First-principles data

crystal; symmetry; case; method; remark; ballistic conductance per width (Fermi level shifted by -0.2 eV) [G₀/nm]; ballistic conductance per width (Fermi level shifted by -0.1 eV) [G₀/nm]; ballistic conductance per width (Fermi level shifted by +0.1 eV) [G₀/nm]; ballistic conductance per width (Fermi level shifted by +0.2 eV) [G₀/nm]
molybdenum (Mo); Im3̄m; free-standing (100) slab, 1.1 nm thick,, 7 atomic layers, with 10.1 Cl atoms/nm² adsorbed in an ordered layer on the top face, 300 K, current along [011]; RPBE on rescaled r2SCAN geometries; "not checked against measurements; the adsorbed atoms are so close that they probably repel and overlap"; 12.1; 12.0; 11.9; 12.3